Computed values

At the HSE06-D3(BJ)//r2SCAN+rVV10 level, the ligand transfer F* + AlCl(CH3)2 → Cl* + AlF(CH3)2, which hands Cl to a top Al atom (originally bonded to 5 F; already with 1 Cl in place of as many F) on (01-12) surface of α-AlF3 at its pentacoordinate site (lateral cell area of 1.92 nm²) (remark: not checked against measurements) shows an energy of the most strongly bound state found relative to the separated reactants of -2.62 eV.